Simulation summary

rev-vdW-DF2 run on H2 adsorbed on Ni/Si-terminated NiSi(111) precovered with 1.9 (EtCp) per nm², slab cell with a surface area of 1.54 nm² finished: H-H bond length of the adsorbed species = 0.75 Å
rev-vdW-DF2 run on H2_ad on the Si termination of tetragonal MoSi2(112) already bearing Cl adatoms at an areal density of 8.1 nm⁻², slab cell with a surface area of 1.24 nm² (remark: the surface itself rearranges; the layer rearranges into a lower form than its reference; may include a further rebuilding of the surface) finished: H-H bond length of the adsorbed species = 0.75 Å
rev-vdW-DF2 run on H2 adsorbed on Al-terminated Al3Ti(110) precovered with 3.6 N(CH3)2 per nm², 1.4 nm² cell finished: H-H bond length of the adsorbed species = 0.75 Å